Calculated properties

| Crystal | Case | Functional | Remark | ³¹P Fermi contact hyperfine constant [MHz] | Axial hyperfine parameter b of phosphorus-31 (with A∥ = a + 2b) [MHz] |
|---|---|---|---|---|---|
| GaP | pair made of a tellurium-on-phosphorus substitution and a vacant gallium site (Te$_\text{P}$–Va$_\text{Ga}$), charge -1, spin 1/2, about Cs symmetry, nucleus: P with 3 Ga at 2.31 to 2.33 Å, 3.73 Å from the atom with the most spin, mean of 2 alike | r2SCAN on HSE06 geometries | the isotropic part lacks core polarization | 77.1 | 13.3 |